LuH<sub>2</sub>O<sub>2</sub>Cl (P2<sub>1</sub>/m), neutral Lu vacancy, 24-atom supercell, referenced to the pure elements by DFT (PBEsol) => formation enthalpy 13.3 eV
La<sub>4</sub>Rh<sub>3</sub> (I-43d), neutral La-on-Rh antisite defect, supercell of 28 atoms, under lanthanum-rich conditions by DFT (r2SCAN) => formation enthalpy 1.3 eV
filled skutterudite BaOs<sub>4</sub>Sb<sub>12</sub>, neutral Os vacancy, 34-atom supercell, referenced to the pure elements by SCAN+rVV10 (remark: doubtful: it includes the strain energy of another functional's geometry) => formation enthalpy 1.3 eV
Nb<sub>14</sub>VPt (P4/mmm), neutral Pt-on-Nb antisite defect (site 2 of 5), 32-atom supercell, referenced to the pure elements by DFT (r2SCAN) => formation enthalpy -1.6 eV
VNi<sub>7</sub> (P-6m2), neutral Ni vacancy (site 2 of 3), supercell of 24 atoms, under nickel-rich conditions by DFT (PBEsol) => formation enthalpy 1.7 eV
MgZn4Se5 (I-4), neutral Se interstitial, 30-atom cell, from the pure elements by DFT (r2SCAN) => formation enthalpy 2.0 eV
La<sub>3</sub>P<sub>2</sub>S (P-3m1), neutral P vacancy, 54-atom supercell, referenced to the pure elements by rMS-RPBEl (remark: doubtful: it includes the strain energy of another functional's geometry) => formation enthalpy 3.8 eV
YbBi<sub>2</sub>O<sub>4</sub>Br (P4/mmm), neutral O vacancy, 32-atom supercell, referenced to the pure elements by SevenNet-l3i5 (machine-learned potential) (remark: doubtful: the result may have an error that comes from the set-up or the analysis) => formation enthalpy -0.9 eV
Hf3CuZn8 (Cm), neutral Zn vacancy (site 4 of 4), 36-atom cell, from the pure elements by BEEF-vdW (remark: doubtful: it includes the strain energy of another functional's geometry) => formation enthalpy 0.6 eV
V<sub>2</sub>CS (R-3m), neutral vanadium vacancy, 28-atom supercell, referenced to the pure elements by hybrid DFT (HSE06) (remark: doubtful: it includes the strain energy of another functional's geometry) => formation enthalpy 2.0 eV
Cs<sub>2</sub>NaAsBr<sub>6</sub> (Fm-3m), neutral Br vacancy, 30-atom supercell, referenced to the pure elements by r2SCAN+rVV10 (remark: doubtful: it includes the strain energy of another functional's geometry) => formation enthalpy 2.5 eV
ScTi<sub>4</sub>Rh<sub>5</sub> (P4/mmm), neutral Ti-on-Rh antisite defect (site 2 of 3), 40-atom supercell, referenced to the pure elements by AM05 (remark: doubtful: it includes the strain energy of another functional's geometry) => formation enthalpy 1.8 eV
MgPb6S7 (P-1), neutral S vacancy (site 2 of 4), 28-atom cell, from the pure elements by MACE-MPA-0 (machine-learned potential) => formation enthalpy 1.9 eV
Hf<sub>4</sub>AlGe<sub>7</sub> (C2), neutral Hf-on-Al antisite defect, 48-atom supercell, referenced to the pure elements by MS-PBEl (remark: doubtful: it includes the strain energy of another functional's geometry) => formation enthalpy 1.3 eV
Hg<sub>2</sub>SiS<sub>4</sub> (I-4), neutral S vacancy, 35-atom supercell, referenced to the pure elements by hybrid DFT (HSE06) (remark: doubtful: it includes the strain energy of another functional's geometry) => formation enthalpy 1.7 eV
Co<sub>13</sub>Pd (Cm), neutral Co vacancy (site 7 of 13), supercell of 42 atoms, under palladium-rich conditions by MACE-MPA-0 (machine-learned potential) => formation enthalpy 1.7 eV
AuCuSn<sub>3</sub> (P-1), neutral Au-on-Cu antisite defect, 30-atom supercell, referenced to the pure elements by DFT (PBEsol) => formation enthalpy -0.4 eV
Zr<sub>3</sub>PtNiAuZn<sub>3</sub> (P3), neutral Au-on-Zn antisite defect, 27-atom supercell, referenced to the pure elements by DFT (PBEsol) => formation enthalpy -0.1 eV
CaMgIn (P31m), neutral Mg vacancy, 27-atom cell, from the pure elements by hybrid DFT (HSE06) (remark: doubtful: it includes the strain energy of another functional's geometry) => formation enthalpy 1.4 eV
In<sub>3</sub>Al<sub>3</sub>N<sub>4</sub>As<sub>2</sub> (Cm), neutral N vacancy (next to 3 Al), 36-atom supercell, referenced to the pure elements by r2SCAN+D4 => formation enthalpy 0.8 eV
Cs2TiSb2 (Ibam), neutral Sb vacancy, 30-atom cell, from the pure elements by SevenNet-l3i5 (machine-learned potential) => formation enthalpy 1.6 eV
NaBa<sub>4</sub>CuC<sub>2</sub>O<sub>10</sub> (I-42m), neutral O self-interstitial, 36-atom supercell, referenced to the pure elements by MACE-MPA-0 (machine-learned potential) => formation enthalpy 0.7 eV
Sr2Zn4InAl3 (P-4m2), neutral Sr interstitial, 30-atom cell, from the pure elements by DFT (PBEsol) (remark: doubtful) => formation enthalpy 3.1 eV
BaSi6 (Cmcm), neutral Si vacancy (site 2 of 3), 28-atom cell, Si-rich by PET-OMat-S (machine-learned potential) => formation enthalpy 1.0 eV
LaPt<sub>3</sub>Cu<sub>2</sub> (P6/mmm), neutral Pt self-interstitial, 36-atom supercell, referenced to the pure elements by DFT (r2SCAN) => formation enthalpy 0.9 eV
Cu<sub>2</sub>SiSe<sub>4</sub> (I-42m), neutral Cu vacancy, 35-atom supercell, referenced to the pure elements by DFT (r2SCAN) => formation enthalpy 1.5 eV
Ba<sub>8</sub>RhAu<sub>2</sub>Cu (P2/m), neutral Cu self-interstitial, 24-atom supercell, referenced to the pure elements by DFT (r2SCAN) => formation enthalpy 0.6 eV
TaRh<sub>2</sub>Ni (P4/mmm), neutral H at an interstitial site, 32-atom supercell, referenced to the pure elements by r2SCAN-L (remark: doubtful: it includes the strain energy of another functional's geometry) => formation enthalpy 0.0 eV
Y<sub>2</sub>Co<sub>2</sub>Ga (P4/mbm), neutral Co-on-Ga antisite defect, 30-atom supercell, referenced to the pure elements by r2SCAN+rVV10 => formation enthalpy 1.8 eV
ordered Sn<sub>0.0625</sub>Ge<sub>0.9375</sub> (Amm2), neutral Ge vacancy (site 8 of 11), supercell of 32 atoms, under tin-rich conditions by hybrid DFT (HSE06) (remark: doubtful: it includes the strain energy of another functional's geometry) => formation enthalpy 3.2 eV
Sc2Co3Al (R-3m), neutral Al vacancy, 24-atom cell, from the pure elements by DFT (PBEsol) => formation enthalpy 2.9 eV
MgZrNb2O8 (C2), neutral O vacancy (site 2 of 4), 24-atom cell, from the pure elements by r2SCAN+rVV10 => formation enthalpy 5.7 eV